DFT results

We ran HSE06 on AlNi₂Pd (space group P4/mmm) and found that its calculated band-gap energy is 0.00 eV. When AlTaW₂ (space group P4₂/mmc) is calculated with HSE06, the calculated band-gap energy is 0.00 eV.